Nb adatom on a free-standing 1T-PtS₂ monolayer with a nearest-neighbour S divacancy across the layer, one vacancy in the top and one in the bottom face
functional: r2SCAN+rVV10
remark: not checked against measurements; may not be converged; the empty opening is metastable; at its deepest site the atom has taken the place of one Pt, which it pushed off; a lower state that displaces an atom of the sheet isn't counted
permeation barrier across the sheet, referenced to the lowest-energy site: 1.56 eV